First-principles data

| Formula | Symmetry | System | Method | Remark | Result |
|---|---|---|---|---|---|
| S2SnZn | Cm | - | rVV10 | doubtful: it relaxed to a cell whose proportions differ from the given one's by over 8% | hole effective mass (harmonic mean over directions) 0.408 m₀; shear modulus (VRH average) 17.30 GPa; Hill Young's modulus EH 43.68 GPa; ν_VRH 0.263 |
| ordered Hf0.5Zr0.5SSe | Pm | 2D slab, 2 layers thick | r2SCAN+D3(BJ) | - | hole effective mass (harmonic mean over directions) 0.233 m₀ |
| KNaLa2Sn4O12 | I4/mmm | - | mBJ | doubtful | hole effective mass (harmonic mean over directions) 2.474 m₀ |
| BiTe2 | C2/m | 2D slab, 3 layers thick | r2SCAN+rVV10 | - | hole effective mass (harmonic mean over directions) 0.149 m₀ |
| ordered Cd0.8Zn0.2S0.2Te0.2Se0.6 | C2 | - | PBEsol | - | hole effective mass (harmonic mean over directions) 0.167 m₀; Cd4ZnSTe4–Cd4ZnSSe4 mixing energy (Imm2 endmembers as reference) 4.927 meV/atom |
| MgAl2Se4 | R-3m | - | rVV10 | - | hole effective mass (harmonic mean over directions) 0.674 m₀ |
| Cd2GaLiSe4 | I-42m | - | PBEsol | - | hole effective mass (harmonic mean over directions) 0.320 m₀; shear modulus (VRH average) 15.95 GPa; Hill Young's modulus EH 42.75 GPa; elastic stiffness constant C11 58.08 GPa; elastic stiffness constant C12 35.93 GPa; elastic stiffness constant C13 39.11 GPa |
| As5Ga5InP | Cm | - | TPSS | - | hole effective mass (harmonic mean over directions) 0.098 m₀ |
| ordered BeZnTe0.5S1.5 | Cm | - | PBEsol | - | hole effective mass (harmonic mean over directions) 0.338 m₀; shear modulus (VRH average) 37.94 GPa; Hill Young's modulus EH 97.14 GPa; largest normal-mode wavenumber at the simulation cell's Brillouin-zone center 527.1 cm-1; BeZnTe2–BeZnS2 mixing energy (R3m endmembers as reference) 98.61 meV/atom; ν_VRH 0.280 |
| Se4SnZr | P21/m | 2D slab, 2 layers thick | r2SCAN+rVV10 | - | hole effective mass (harmonic mean over directions) 0.297 m₀ |
| Ca2O8SnTi2 | C2/m | - | r2SCAN | - | hole effective mass (harmonic mean over directions) 2.552 m₀ |
| ordered Sn0.5Ge0.5SSe | P21/m | 2D slab, 2 layers thick | EV93 | - | hole effective mass (harmonic mean over directions) 0.538 m₀ |
| Ag3Cs4LiTe8Ti2 | C2 | - | PBEsol | - | hole effective mass (harmonic mean over directions) 0.753 m₀; Cs2Li2TiTe4–Cs2Ag2TiTe4 mixing energy (C222 endmembers as reference) 0.056 meV/atom |
| AgBiF4 | P4/mmm | - | PBEsol | doubtful | hole effective mass (harmonic mean over directions) 4.731 m₀ |
| As4Ga4HgS | R3m | - | HLE17 | - | hole effective mass (harmonic mean over directions) 0.086 m₀ |
| BrINbSe2 | P-1 | 2D slab, 4 layers thick | HSE12s | doubtful | hole effective mass (harmonic mean over directions) 1.984 m₀ |
| F6LiPdRb | P312 | - | r2SCAN | doubtful | hole effective mass (harmonic mean over directions) 6.796 m₀ |
| Al2In6O8Pt | Fm-3m | - | PBEsol | doubtful | hole effective mass (harmonic mean over directions) 1.720 m₀ |
| I6SnSr2 | C2/m | 2D slab, 2 layers thick | HLE17 | - | hole effective mass (harmonic mean over directions) 1.750 m₀ |
| HfS4Sn | Imma | - | r2SCAN | - | hole effective mass (harmonic mean over directions) 0.738 m₀ |
| ordered CrGaSe2.5S0.5 | Cm | - | rev-vdW-DF2 | - | hole effective mass (harmonic mean over directions) 0.555 m₀; largest on-site spin moment 2.919 μ_B; CrGaSe3–CrGaS3 mixing energy (Cmc21 endmembers as reference) 5.086 meV/atom |
| CdNa2Se4Si | I-42m | - | LDA | - | hole effective mass (harmonic mean over directions) 0.890 m₀ |
| RhS3Sb | P21/m | - | mTASK | doubtful: the gap is so narrow that the bands may be inverted | hole effective mass (harmonic mean over directions) 0.744 m₀ |
| Ba2Bi2Mg | Cmc21 | - | r2SCAN+D4+SOC | - | hole effective mass (harmonic mean over directions) 0.155 m₀ |